compound & space group & case & lab value & functional & remark & result \\
\hline
h-boron nitride & - & under biaxial strain of -2.4% in the (0001) plane & unstrained BN (hexagonal, P63/mmc): exciton binding energy 150 meV (approximate), refractive index 1.8 & HSE06+BSE & - & binding energy E$_b$ of the lowest-energy direct exciton 0.823 eV; energy of the first bright exciton 5.391 eV; RI at 589 nm (incl. excitons) 2.157 \\
Cl$_3$NaZn & R$\bar{3}$, No. 148 & fixed NaMnCl$_3$ cell & - & HSE06+BSE & - & binding energy E$_b$ of the lowest-energy direct exciton 1.198 eV; energy of the first bright exciton 4.480 eV; RI at 589 nm (incl. excitons) 1.886 \\
MgO$_6$Sc$_2$Si & R$\bar{3}$, No. 148 & - & - & HSE06+BSE & - & binding energy E$_b$ of the lowest-energy direct exciton 1.003 eV; energy of the first bright exciton 5.588 eV; RI at 589 nm (incl. excitons) 2.026 \\
BiF$_8$MgSb & Cm, No. 8 & - & - & HSE06+BSE & - & binding energy E$_b$ of the lowest-energy direct exciton 1.219 eV; energy of the first bright exciton 4.825 eV; RI at 589 nm (incl. excitons) 1.819 \\
CsF$_7$InLu & Amm2, No. 38 & - & - & HSE06+BSE & doubtful & binding energy E$_b$ of the lowest-energy direct exciton 1.810 eV; energy of the first bright exciton 5.714 eV; RI at 589 nm (incl. excitons) 1.600 \\
C$_2$CaN$_2$Se$_2$ & C2/c, No. 15 & - & - & HSE06+BSE & - & binding energy E$_b$ of the lowest-energy direct exciton 1.033 eV; RI at 589 nm (incl. excitons) 2.193 \\
CsF$_6$RbTe & P3, No. 143 & under biaxial strain of -0.5% in the (0001) plane & - & HSE06+BSE & - & binding energy E$_b$ of the lowest-energy direct exciton 2.136 eV; energy of the first bright exciton 4.065 eV; RI at 589 nm (incl. excitons) 1.690 \\
CN$_4$Si$_2$ & Aea2, No. 41 & under biaxial strain of -1% in the (001) plane & - & HSE06+BSE & - & binding energy E$_b$ of the lowest-energy direct exciton 1.399 eV; RI at 589 nm (incl. excitons) 1.880 \\
F$_6$InNb & Fm$\bar{3}$m, No. 225 & - & - & HSE06+BSE & - & binding energy E$_b$ of the lowest-energy direct exciton 1.775 eV \\
tetragonal SrHfO3 & I4/mcm & +2% biaxial strain in the (001) plane & - & HSE06+BSE & - & binding energy E$_b$ of the lowest-energy direct exciton 0.556 eV; RI at 589 nm (incl. excitons) 2.125 \\
lanthanum lutetium oxide & Pnma, No. 62 & - & - & HSE06+BSE & doubtful & binding energy E$_b$ of the lowest-energy direct exciton 0.526 eV; energy of the first bright exciton 5.786 eV; RI at 589 nm (incl. excitons) 2.088 \\
C$_2$N$_4$Si & Pn$\bar{3}$m, No. 224 & - & - & HSE06+BSE & - & binding energy E$_b$ of the lowest-energy direct exciton 2.045 eV; energy of the first bright exciton 4.218 eV; RI at 589 nm (incl. excitons) 1.738 \\